Simulation summary

We ran GGA-PBE on a neutral missing N atom (V_{N}) (next to 6 Mo) in titanium molybdenum nitride (TiMo3N4) (P-6m2) (32-atom supercell at +1.5% (0001) epitaxial strain) and found that its density of states within about 0.4 eV of the Fermi level is 0.507 states/eV per atom.
We ran GGA-PBE on AgZn intermetallic (R-3m) and found that its density of states within about 0.4 eV of the Fermi level is 0.273 states/eV per atom.
When Sr substituting for Ba in Ba2LaCu3O6 (P4/mmm) (1 in 4) is calculated with LAK (remark: doubtful), the density of states within about 0.4 eV of the Fermi level is 0.231 states/eV per atom.
We ran GGA-PBEsol on C6Si5Ta (P3m1) (remark: doubtful: the average over energy may be far from the value at the Fermi level itself, and can even change the other way) and found that its density of states within about 0.4 eV of the Fermi level is 0.183 states/eV per atom.
When Nb2SSe7W2 (P3m1) is calculated with LDA, the density of states within about 0.4 eV of the Fermi level is 0.393 states/eV per atom.
We ran LDA on a Ta-on-Nb substitution (Ta_{Nb}) in tungsten niobium silicide (WNbSi4) (C2/m) (sublattice concentration 1/6) and found that its density of states within about 0.4 eV of the Fermi level is 0.266 states/eV per atom.
We ran PW91 on CoCuAl2 intermetallic (P4/mmm) and found that its density of states within about 0.4 eV of the Fermi level is 0.407 states/eV per atom, its spin polarisation near the Fermi level is -1.13 % and its largest spin moment on one atom is 0.462 μB.
When a neutral Zn-on-Au antisite in B2 AuZn (Pm-3m) (32-atom cell) is calculated with WC, the density of states within about 0.4 eV of the Fermi level is 0.235 states/eV per atom.
We ran GGA-PBEsol on a Sn-on-Si substitution (Sn_{Si}) (site 1 of 4) in titanium tantalum silicide (TiTaSi4) (C2) (sublattice concentration 1/20) and found that its density of states within about 0.4 eV of the Fermi level is 0.415 states/eV per atom.
We ran vdW-DF2 on the (11-20) facet of HfAuGa intermetallic (P-6m2) (d_slab = 8.9 Å) and found that its density of states within about 0.4 eV of the Fermi level is 0.783 states/eV per atom.
When an Ag-on-Cu substitution (Ag_{Cu}) in copper chromium selenide (CuCr2Se4) (I4_1/amd) (sublattice concentration 1/4) is calculated with AM05, the density of states within about 0.4 eV of the Fermi level is 0.362 states/eV per atom, the spin polarisation near the Fermi level is 66.39 %, the net spin moment of the cell is 20.52 μB and the largest spin moment on one atom is 2.816 μB.
We ran LDA on Bi substituting for Te (site 2 of 4) in MoSTe (Pm) (12.5% Bi) and found that its density of states within about 0.4 eV of the Fermi level is 0.417 states/eV per atom.